First-principles data

With LDA, we obtain for Si9Ge3N16 (P1) (remark: doubtful: it includes the strain energy of another functional's geometry) an enthalpy of mixing ΔH_mix from the P31c end members Si3N4 and Ge3N4 of 1.566 meV/atom.
Calculations on Si3Ge3N8 (Cc, no. 9) with LDA (remark: doubtful: it includes the strain energy of another functional's geometry) yield an enthalpy of mixing ΔH_mix from the P31c end members Si3N4 and Ge3N4 of -3.059 meV/atom.